Computed values

compound & space group & observed & functional & result \\
\hline
In₂TeSe₂ & I4₁md & - & r2SCAN+rVV10 & mass density 5.05 g cm⁻³; formation energy with respect to competing phases 9 meV/atom; cohesive energy Ec 3.22 eV per atom \\
Fe₃Ga₄ intermetallic & C2/m & density 7.58 g/cm³ (Fe3Ga4 type, monoclinic, direct density measurement) & r2SCAN & mass density 7.73 g cm⁻³; formation energy with respect to competing phases -1 meV/atom; cohesive energy Ec 3.73 eV per atom; electronic DOS g(EF) 0.35 per eV per atom \\